ABC-type thermal ALD of Mo on Mo(110) (A = Mo(CH2CHCH2)Cp(CO)2, B = CH₃CH₂I, C = H₂), doses: 10 Pa for 2 s then 100 Pa for 10 s then 100 Pa for 10 s, with 5 s purges | a mean-field microkinetic model on rev-vdW-DF2 (worse than guessing on published processes) (remark: this model missed its lab check; the precursor already loosens a ligand as it lands; the model has no sink for the precursor's carbon, so any that stays limits growth; no growth of Mo, with solid MoC favoured; that may be false, as this functional puts deposition too far uphill; not yet steady) | net Mo GPC at 400 °C: 0.011 atoms/nm²